compound	symmetry	case	theory	remark	result
KMn4F13	#82	-	r²SCAN	-	net magnetization 0.89 μ_B/atom
LaYTa2O8	P2	-0.8% uniaxial strain along [001]	PBEsol	-	ΔE vs. the undeformed cell 0.566 meV per atom; applied uniaxial stress (σ > 0 for tension) -1.644 GPa
W3VS2Se6	P3m1	-	PBE+D3(BJ)	-	theoretical electronic band gap 0.00 eV
CdAs	#61	-	HSE06@PBE	doubtful: the step to a band edge, which was taken from another method's bands, may not hold here	theoretical electronic band gap 0.47 eV
ordered TiSnS2.5Se1.5	#6	uniaxially strained by -1.6% along [100]	r²SCAN+D3(BJ)	-	cell volume per atom 22.4 A^3/atom
IrNbS	#31	lattice fixed to that of IrSbS	PBEsol	doubtful	theoretical lowest direct band-gap energy E_dir 0.602 eV
ordered Sn0.1Si0.4Ge0.5	#119	-	PET-MAD-S 1.6 (machine-learned potential)	-	cell volume per atom 22.7 A^3/atom
K6RhCrF12	#166	-	PBE	-	cell volume per atom 17.7 A^3/atom